HSE12s gives orthorhombic LaAl4 (No. 71) an average DOS within approximately ±0.4 eV of the Fermi level of 0.416 states/eV per atom. r2SCAN gives the point defect Cu_{Mg} (site 1 of 2) in tetragonal Mg3HfZr12 (No. 123) (on 1 of 6 sublattice sites) a unit-cell parameter a of 4.488 Å, a c of 17.77 Å, a ⟨d⟩ from the doped site to its 12 NNs of 3.087 Å and a relative change in mean atomic volume of -1.430 %. HSE03+SOC predicts that the (101) tetragonal BaZnSe2 surface (No. 84) (film thickness 8.5 Å) has a calculated lowest direct bandgap of 2.888 eV. r2SCAN predicts that the (001) surface of HfNi4P2 (P42/mnm) (7.1 Å film) has an average DOS within approximately ±0.2 eV of the Fermi level of 0.665 states/eV per atom. MS0 gives a (0001) film of Fe (approximately 8 Å thick, with Ni on the outermost Fe sites) a magnetic moment of 1.69 Bohr magnetons per atom. HSE12+SOC predicts that Ta11MoIr12 (Cm) has an average DOS within approximately ±0.4 eV of the Fermi level of 0.533 states/eV per atom. PBEsol predicts that CaPd4P2 (P42/mnm) has an average DOS within approximately ±0.4 eV of the Fermi level of 0.503 states/eV per atom, a shear modulus (VRH average) of 43.87 GPa, a Hill Young's modulus E_H of 120.2 GPa, an elastic tensor component C11 of 194.3 GPa, an elastic tensor component C12 of 122.2 GPa and an elastic tensor component C13 of 138.2 GPa. HSE06 predicts that the (010) surface of Hf2NiGeSi (C2/m) (7.7 Å film) has a workfunction of 4.36 eV.